Simulation summary

Formula  Case  Theory  Remark  Result
a bilayer of PtSSe (S-Pt-Se from the bottom) on H-MoTe2 in AbA BcA stacking  sites lettered from the bottom, anions in capitals, strained to a common lattice  LDA  not checked against measurements  valence band maximum relative to the vacuum above -4.834 eV; conduction band minimum relative to the vacuum above -4.344 eV
5-layer stack of WSe2 in AbA BcB CbC AcA CbC stacking  registry given bottom first, anions in caps  LDA  not checked against measurements  valence band maximum relative to the vacuum above -5.085 eV; conduction band minimum relative to the vacuum above -4.120 eV
a stack of MoSe2, MoSe2 and WSe2 (bottom to top) in AbA BcB AbA stacking  sites lettered from the bottom, anions in capitals, strained to a common lattice  LDA  not checked against measurements  valence band maximum relative to the vacuum above -5.122 eV; conduction band minimum relative to the vacuum above -4.153 eV
a 5-layer stack of MoS2 in AbA CaC AbA BcB CbC stacking  sites lettered from the bottom, anions in capitals  rev-vdW-DF2 with spin-orbit coupling  not checked against measurements  valence band maximum relative to the vacuum above (at Γ) -5.573 eV; share of the valence band maximum on layer 1 from the bottom 2 %; share of the valence band maximum on layer 2 from the bottom 12 %; share of the valence band maximum on layer 3 from the bottom 34 %; share of the valence band maximum on layer 4 from the bottom 41 %; share of the valence band maximum on layer 5 from the bottom 11 %
a bilayer of WSSe (S-W-Se from the bottom) on WSSe (Se-W-S from the bottom) in AbA BaB stacking  sites lettered from the bottom, anions in capitals  r2SCAN+rVV10  not checked against measurements  valence band maximum relative to the vacuum above (at Γ) -4.778 eV; share of the valence band maximum on layer 1 from the bottom 50 %; share of the valence band maximum on layer 2 from the bottom 50 %; conduction band minimum relative to the vacuum above (at K) -3.464 eV; share of the conduction band minimum on layer 1 from the bottom 50 %; share of the conduction band minimum on layer 2 from the bottom 50 %
bilayer of H-MoSTe (S-Mo-Te from the bottom) on MoSe2 in AbA BcB stacking  site order bottom to top, uppercase = anion, coherently strained layers  LDA  not checked against measurements  valence band maximum relative to the vacuum above -3.834 eV; conduction band minimum relative to the vacuum above -3.555 eV
a 5-layer stack of WS2 in AbA BcB CbC BaB AcA stacking  sites lettered from the bottom, anions in capitals  HSE06 on r2SCAN+rVV10 geometries  not checked against measurements  valence band maximum relative to the vacuum above (at Γ) -5.602 eV; share of the valence band maximum on layer 1 from the bottom 2 %; share of the valence band maximum on layer 2 from the bottom 14 %; share of the valence band maximum on layer 3 from the bottom 32 %; share of the valence band maximum on layer 4 from the bottom 38 %; share of the valence band maximum on layer 5 from the bottom 13 %
a 3-layer stack of GaS in AbbA BccB CbbC stacking  sites lettered from the bottom, anions in capitals  optB86b-vdW  not checked against measurements  valence band maximum relative to the vacuum above -5.980 eV; conduction band minimum relative to the vacuum above -4.076 eV
antiparallel bilayer SnS₂ with AbC AcB stacking  biaxial strain ε = +2%, site order: bottom to top, uppercase = anion  r2SCAN+rVV10  not checked against measurements  valence band maximum relative to the vacuum above (at 0.48 of the way from Γ to K) -7.129 eV; share of the valence band maximum on layer 1 from the bottom 48 %; share of the valence band maximum on layer 2 from the bottom 52 %; conduction band minimum relative to the vacuum above (at M) -5.356 eV; share of the conduction band minimum on layer 1 from the bottom 37 %; share of the conduction band minimum on layer 2 from the bottom 63 %
an antiparallel bilayer of PtS2 on H-MoTe2 in AbA CbA stacking  sites lettered from the bottom, anions in capitals, strained to a common lattice  rev-vdW-DF2 with spin-orbit coupling  not checked against measurements  valence band maximum relative to the vacuum above (at K) -5.389 eV; share of the valence band maximum on layer 1 from the bottom 97 %; share of the valence band maximum on layer 2 from the bottom 3 %; conduction band minimum relative to the vacuum above (at 0.50 of the way from Γ to M) -4.791 eV; share of the conduction band minimum on layer 1 from the bottom 16 %; share of the conduction band minimum on layer 2 from the bottom 84 %
an antiparallel bilayer of SnS2 on GaSe in AbbA CbA stacking  sites lettered from the bottom, anions in capitals, strained to a common lattice  rev-vdW-DF2 with spin-orbit coupling  not checked against measurements  valence band maximum relative to the vacuum above (at 0.24 of the way from Γ to K) -6.067 eV; share of the valence band maximum on layer 1 from the bottom 89 %; share of the valence band maximum on layer 2 from the bottom 11 %; conduction band minimum relative to the vacuum above (at M) -5.526 eV; share of the conduction band minimum on layer 1 from the bottom 4 %; share of the conduction band minimum on layer 2 from the bottom 96 %
single layer of SnS-type SnTe  biaxial strain ε = +2%, relaxation started from a polar configuration  LDA  not checked against measurements  valence band maximum relative to the vacuum above -4.379 eV; conduction band minimum relative to the vacuum above -3.715 eV
stack of α-In2Se3-type In2S3 (fourfold side down), α-In2Se3-type In2S3 (fourfold side up) and α-In2Se3-type In2S3 (fourfold side down) (bottom to top) in AbBcA BcAaB AbBcA stacking  registry given bottom first, anions in caps  rev-vdW-DF2  not checked against measurements  valence band maximum relative to the vacuum above -7.043 eV; conduction band minimum relative to the vacuum above -6.314 eV
5-layer stack of BN in Ab Ca Ac Ba Ab stacking  registry given bottom first, anions in caps  LDA  not checked against measurements  valence band maximum relative to the vacuum above -6.134 eV; conduction band minimum relative to the vacuum above -2.156 eV
an SnS-type monolayer of GeSe  relaxed from a polar start  PBEsol with spin-orbit coupling  not checked against measurements  valence band maximum relative to the vacuum above (at 0.80 of the way from Γ to X) -4.308 eV; conduction band minimum relative to the vacuum above (at 0.85 of the way from Γ to Y) -3.468 eV
a 4-layer stack of InSe in AbbA BaaB AccA CaaC stacking  sites lettered from the bottom, anions in capitals  LDA  not checked against measurements  valence band maximum relative to the vacuum above -5.573 eV; conduction band minimum relative to the vacuum above -4.875 eV
antiparallel bilayer HfSe₂ with AbC AcB stacking  biaxial strain ε = +2%, site order: bottom to top, uppercase = anion  LDA  not checked against measurements  valence band maximum relative to the vacuum above -5.672 eV; conduction band minimum relative to the vacuum above -5.222 eV
single layer of SnS-type GeS  biaxial strain ε = -1%, relaxation started from a polar configuration  r2SCAN  not checked against measurements  valence band maximum relative to the vacuum above -5.332 eV; conduction band minimum relative to the vacuum above -3.368 eV
polar α-In₂Se₃-type monolayer Ga₂Se₃ covered with a monolayer of SnS₂  (1×1)/(1×1) cell, lattice mismatch taken up by the polar layer, its dipole and fourfold-coordinated side facing SnS₂  optB86b-vdW  not checked against measurements; rough, as the gap is nearly or fully closed  valence band maximum relative to the vacuum above -5.402 eV; conduction band minimum relative to the vacuum above -5.427 eV
WSSe/MoSe₂ bilayer (AbA CaC stacking, top layer ordered S-W-Se from the interface outward)  site order bottom to top, uppercase = anion, coherently strained layers  rev-vdW-DF2  not checked against measurements  valence band maximum relative to the vacuum above -4.717 eV; conduction band minimum relative to the vacuum above -3.669 eV
4L-MoSe₂ (AbA BcB CaC AcA)  registry given bottom first, anions in caps  optB86b-vdW  not checked against measurements  valence band maximum relative to the vacuum above -5.231 eV; conduction band minimum relative to the vacuum above -4.273 eV
bilayer of α-In2Se3-type Ga2Se3 (fourfold side down) in AbBcA BaAcB stacking  registry given bottom first, anions in caps  r2SCAN+rVV10  not checked against measurements  valence band maximum relative to the vacuum above (at 0.32 of the way from Γ to M) -6.369 eV; share of the valence band maximum on layer 1 from the bottom 0.00 %; share of the valence band maximum on layer 2 from the bottom 100 %; conduction band minimum relative to the vacuum above (at M) -6.078 eV; share of the conduction band minimum on layer 1 from the bottom 97 %; share of the conduction band minimum on layer 2 from the bottom 3 %
1L-MoS₂ on polar 1L-CuGaP₂Se₆  cells: 2×2 on 1×1, polar layer: strained to match, dipole toward MoS₂, Cu side at the interface  rev-vdW-DF2 with spin-orbit coupling  not checked against measurements  valence band maximum relative to the vacuum above (at Γ in the supercell's folded zone) -5.644 eV; share of the valence band maximum on layer 1 from the bottom 99 %; share of the valence band maximum on layer 2 from the bottom 1 %; conduction band minimum relative to the vacuum above (at Γ in the supercell's folded zone) -4.742 eV; share of the conduction band minimum on layer 1 from the bottom 93 %; share of the conduction band minimum on layer 2 from the bottom 7 %
stack of MoS2, WS2 and WS2 (bottom to top) in AbA BcB CaC stacking  site order bottom to top, uppercase = anion, coherently strained layers  rev-vdW-DF2 with spin-orbit coupling  not checked against measurements  valence band maximum relative to the vacuum above (at Γ) -5.491 eV; share of the valence band maximum on layer 1 from the bottom 11 %; share of the valence band maximum on layer 2 from the bottom 58 %; share of the valence band maximum on layer 3 from the bottom 30 %; conduction band minimum relative to the vacuum above (at K) -4.523 eV; share of the conduction band minimum on layer 1 from the bottom 100 %